DFT results

Within PBEsol ΔSCF on r2SCAN geometries, a Zr atom (bonded to 6 O at 2.03 to 2.25 Å and 1 F at 2.09 Å; bonded to the added F; 3.2 Å into the orthorhombic Hf0.5Zr0.5O2 from the electrode's outer plane that the polarization points towards) at interstitial F (2.5 Å into the orthorhombic Hf0.5Zr0.5O2 from the electrode's outer plane that the polarization points towards) in a stack of slab of orthorhombic Hf0.5Zr0.5O2 between the (001) faces of two tungsten electrodes, with a further 6.0 O atoms per square nanometre (remark: atoms' shifts narrowly missed their lab check; one small model of the interface; the stack has a lower, rebuilt form; includes a wider rearrangement of the stack; without the defect, a final state screened by an electron from the metal, up to 1 eV under the poorly screened one; a final state screened by an electron from the metal, up to 1 eV under the poorly screened one) is found to have a core-level Zr 3d binding-energy shift (relative to the same atom without the defect) of 0.17 eV, an initial-state part of the Zr 3d shift (relative to the same atom without the defect) of 0.09 eV and a final-state (screening) part of the Zr 3d shift (relative to the same atom without the defect) of 0.08 eV. The S_O–Zr_Hf pair in m-HfO2 (charge 0, on the O site with 3 Hf at 2.04 to 2.14 Å, atom: Zr with 6 O at 2.04 to 2.28 Å and 1 S at 2.55 Å, part of the defect) was studied in PBEsol ΔSCF on r2SCAN geometries (remark: such values missed their lab check, which had only other elements), where its core-level Zr 3d binding-energy shift (relative to Zr on Hf's site at charge 0) equals -0.17 eV. The Al_In–Zr_In pair in bixbyite In2O3 (charge +1, on the In site with 6 O at 2.18 Å and the In site with 6 O at 2.13 to 2.23 Å, atom: Zr with 6 O at 2.07 to 2.21 Å, part of the defect) was studied in r2SCAN ΔSCF (remark: such values missed their lab check, which had only other elements), where its core-level Zr 3d binding-energy shift (relative to Zr on In's site at charge +1) equals -0.02 eV, its initial-state part of the Zr 3d shift (relative to Zr on In's site at charge +1) equals 0.00 eV and its final-state (screening) part of the Zr 3d shift (relative to Zr on In's site at charge +1) equals -0.02 eV. The Cl_O–Sr_Zr pair in m-ZrO2 (charge -1, on the O site with 3 Zr at 2.05 to 2.16 Å, atom: Zr with 6 O at 2.04 to 2.22 Å and 1 Cl at 2.48 Å, 2.5 Å from the defect) was studied in r2SCAN ΔSCF (remark: such values missed their lab check, which had only other elements), where its core-level Zr 3d binding-energy shift (relative to the perfect crystal) equals -0.24 eV, its initial-state part of the Zr 3d shift (relative to the perfect crystal) equals -0.18 eV and its final-state (screening) part of the Zr 3d shift (relative to the perfect crystal) equals -0.06 eV. A Zr atom (bonded to 6 O at 2.09 to 2.29 Å; 2.1 Å from the defect's centre; 4.1 Å into the orthorhombic Hf0.5Zr0.5O2 from the interface) at an O vacancy (charge 0; 3.0 Å into the orthorhombic Hf0.5Zr0.5O2 from the interface) in a stack of o-Hf0.5Zr0.5O2(100) on a-SiO2 was studied in PBEsol ΔSCF on HSE06 geometries (remark: atoms' shifts narrowly missed their lab check; one small model of the interface; the alloy is an ordered stand-in), where its core-level Zr 3d binding-energy shift (relative to the same atom without the defect) equals -0.55 eV, its initial-state part of the Zr 3d shift (relative to the same atom without the defect) equals -0.05 eV and its final-state (screening) part of the Zr 3d shift (relative to the same atom without the defect) equals -0.50 eV.